{"compound": "vdW bilayer of GaSe with zero twist angle and AbbA BccB stacking", "system": "biaxial strain ε = -2%, site order: bottom to top, uppercase = anion", "method": "rev-vdW-DF2 with spin-orbit coupling", "remark": "not checked against measurements", "mean electrostatic potential at the upper layer's atoms minus the lower's [mV]": -24.8}